DFT results

At the r²SCAN+rVV10+SOC level, ordered Mg₀.₅Zn₀.₅Pb₃S₃Se (Imm2, No. 44) (remark: doubtful: it includes the strain energy of another functional's geometry) shows an energy of mixing ΔE_mix (reference states: MgPb₃S₃Se and ZnPb₃S₃Se, both in space group Amm2) of 0.537 meV per atom.